Simulation summary

With optB88-vdW//rev-vdW-DF2, we obtain for CH3F surface species on an Al3Ta(110) slab with aluminum termination (remark: the same calculation in rev-vdW-DF2 missed its lab check on binding energies) a harmonic free energy of adsorption at 10 Pa (200 °C) of 0.72 eV, a harmonic free energy of adsorption at 10 Pa (300 °C) of 0.92 eV and a harmonic free energy of adsorption at 10 Pa (400 °C) of 1.12 eV. Calculations on a Zn atom (bonded to 4 O; 2.40 Å from the defect) at interstitial H (charge -1; as a hydroxyl; nearest metals Zn at 2.4 Å, Zn at 2.4 Å, Zn at 2.5 Å, In at 2.7 Å and Ga at 2.8 Å) in amorphous form of InGaZnO4 with LAK on r²SCAN geometries (remark: such values missed their lab check; a learned potential made the glass; metals trap two of the electrons, and in HSE06 such forms are almost never as stable as charge +1; includes a lasting rearrangement of the glass) yield a quadrupole coupling C_Q of ⁶⁷Zn of -28.9 MHz. Calculations on the undissociated 60° dislocation in ZnTe (F-43m) (1/2⟨110⟩(111) slip system, line along ⟨110⟩, most stable core structure found, dipole array with a core–core distance of 20 Å) with r2SCAN meta-GGA (remark: not checked against measurements; a split core, whose energy depends on the cell) yield a line energy (core and elastic parts, mean of the Te and Zn cores) of 0.705 eV/Å. With RPBE//r²SCAN+rVV10, we obtain for the etch step *OH + *OH → *O + H2O(g) (H2O forming from OH and a neighbouring OH; once the site has reacted with 2 HBr) on tetragonal SrTiO3(001) (clean, TiO2-terminated) (lateral cell area of 1.21 nm²) (remark: not checked against measurements; a better way to the gas may need less) a desorption energy of the gaseous product of 0.40 eV. With ωB97M-V/SMD//B3LYP-D4, we obtain for the aqueous cleavage of the Si-Si bond of SiH(OSiH3)2-SiH3 (a cluster model of silicon's native oxide) by HF (3 added explicit waters, c(etchant) = 1 mol/L, along the associative path) (remark: this method missed its lab check) a Gibbs energy of the reactant complex relative to the separated reactants (25 °C) of 36.4 kJ/mol, a Gibbs energy of the first transition state relative to the separated reactants (Si-F forms and 2 H transfers, 25 °C) of 48.6 kJ/mol, a Gibbs energy of the first intermediate relative to the separated reactants (adduct, 25 °C) of 48.5 kJ/mol, a Gibbs energy of the second transition state relative to the separated reactants (Si-Si breaks, 25 °C) of 89.1 kJ/mol, a Gibbs energy of the second intermediate relative to the separated reactants (with the bond broken and a new group on the center, 25 °C) of 64.7 kJ/mol and a Gibbs energy of the product complex relative to the separated reactants (25 °C) of -108.1 kJ/mol. Calculations on a Ga atom (bonded to 4 O at 1.80 to 1.88 Å) in amorphous In-Ga-Zn oxide (In:Ga:Zn = 2:3:1) (defect-free, quenched sample 2) with HSE06 on r²SCAN geometries (remark: such values missed their lab check; a learned potential made the glass) yield a quadrupole coupling C_Q of ⁷¹Ga of -16.0 MHz. Calculations on an O atom (bonded to 3 Zn; 3.93 Å from the defect) at interstitial H (charge -1; as H on metal; nearest metals Zn at 1.7 Å, Zn at 1.7 Å, In at 2.7 Å, In at 3.0 Å and Zn at 3.0 Å) in amorphous oxide of In and Zn in the atomic ratio 1:5 with HSE06 on r²SCAN geometries (remark: such values missed their lab check; a learned potential made the glass; usually not the lowest form at this charge) yield a quadrupole coupling C_Q of ¹⁷O of 3.15 MHz. Calculations on the band of the O-H stretch of hydrogen-bonded OH bonded to Si (the higher in wavenumber of 2 such; one mode per cell) at the reacting site after the step O-H* + SiMe2(NMe2)2 → O-SiMe(NMe2)2* + CH4 on α-cristobalite SiO2(101) with 4.9 single silanols per nm² (1.6 nm² cell) with DFT (PBEsol) (remark: such values missed their lab check in r2SCAN+rVV10; the product may have lower forms) yield a harmonic wavenumber of 3324 cm-1. Calculations on the electron-induced loss of a singly charged hydrogen cation from gas-phase CH2CHO leaving neutral CHCHO and 2 free electrons (parent molecule: vinoxy radical) with B2GP-PLYP-D3(BJ)//ωB97X-D3(BJ) (remark: not checked against measurements; a species has a lower, rearranged form) yield a thermochemical threshold energy at 0 K of 18.23 eV. With HISS, we obtain for an O vacancy occupied by a single H atom in amorphous In-Ga-Zn-O (In:Ga:Zn = 3:1:2) (remark: a learned potential made the glass; not checked against measurements) a standard deviation over sites of the reaction energy per H of filling the vacancy from H2 gas (charge 0 when empty and +1 when filled, Fermi level at the conduction band minimum) of 0.52 eV and a standard deviation over sites of the reaction energy per H of filling the vacancy from H2 gas (charge +2 when empty and +1 when filled, Fermi level at the conduction band minimum) of 0.57 eV. Calculations on tungsten substituting for indium together with added hydrogen near the amorphous HfO2/amorphous In3GaZn2O8 interface (distance from interface 1 into the amorphous In3GaZn2O8: 1.3 Å) with r2SCAN meta-GGA (remark: one site in one model; includes a wider rearrangement of the stack; its depth differs with its charge; not checked against measurements) yield a binding energy (positive if bound) relative to a free H atom (Fermi level at the VBM of amorphous In3GaZn2O8) of 4.18 eV, a binding energy (positive if bound) relative to a free H atom (Fermi level at mid-gap of amorphous In3GaZn2O8) of 3.59 eV and a binding energy (positive if bound) relative to a free H atom (Fermi level at the CBM of amorphous In3GaZn2O8) of 3.00 eV. With DFT-LDA, we obtain for P21/c-phase ZrO2 with 3.12% of the cation sites taken by Nb and 1.56% of the anion sites taken by N (σ = 0, single SQS configuration, Zr31NbO63N) (remark: not checked against measurements) an energy relative to the polar Pca21 phase of -42.9 meV per formula unit.